Within rev-vdW-DF2 on r²SCAN+rVV10 geometries, single Zr atom on unsupported 1H-phase MoSe2 monolayer with one substitutional O at an upper-face Se site (remark: not checked against measurements; the top is a crossing of two electronic states; a trap on the path costs more to leave; from below, a trap on the path costs more to leave; the highest hop lies on one face, not in the crossing) is found to have a ΔE‡ for downward passage through the sheet, relative to the landing site on the upper face of 1.41 eV and a penetration barrier from below, relative to the landing site of 0.11 eV.